Simulation summary

Formula; Symmetry; System; Method; Calculated min. direct gap [eV]
ordered Ga0.5Al0.5BN2; No. 38; +1.6% biaxial strain parallel to (001), zero out-of-plane strain; HSE06; 4.389
Ba3O7Sn2; No. 65; -1% (001) biaxial strain; PBEsol; 2.034